DFT results

Formula & Theory & Highest infrared-active longitudinal optical mode frequency [cm-1] \\
\hline
orthorhombic GeS & r2SCAN and r2SCAN+rVV10 & 336 \\